Calculated properties

Calculations on FrPtH (Cmcm, no. 63) with GGA-PBEsol yield a bulk modulus of 26 GPa.
With GGA-PBEsol, we obtain for MgZr2Sn (I4/mmm, no. 139) a bulk modulus of 95 GPa.
With GGA-PBEsol, we obtain for Pb4SeS2Te (Cmmm, no. 65) a bulk modulus of 54 GPa.
With GGA-PBEsol, we obtain for Al3PAsSb (C222, no. 21) a bulk modulus of 69 GPa.
With PET-MAD-S 1.6 (machine-learned potential), we obtain for Ba8CuAu3 (C2/m, no. 12) a bulk modulus of 21 GPa.
With SevenNet-0 (machine-learned potential), we obtain for TaWMo3 (I4mm, no. 107) a bulk modulus of 236 GPa.
Calculations on Sc2Se2Te (Immm, no. 71) with GAM yield a bulk modulus of 38 GPa.
With PET-OMAD-S (machine-learned potential), we obtain for In4P2AsSb (I-4) a bulk modulus of 53 GPa.